## HfSi2N4 [Pm], Ga_Si (site 4 of 4), doped with 25% gallium
HSEsol results
remark: doubtful: the moment doesn't fit the electron count, so bands are partly filled on this k-mesh
calculated largest spacing between adjacent energy levels near the Fermi level: 1.930 eV
calculated occupied-unoccupied gap: 0.000 eV
total spin moment per cell: 0.601 Bohr magnetons
maximum local spin moment: 0.423 Bohr magnetons

## MgAl2 [P-3m1], (11-20) surface, 5.9 Å film
DFT (LDA) results
work function φ: 4.04 eV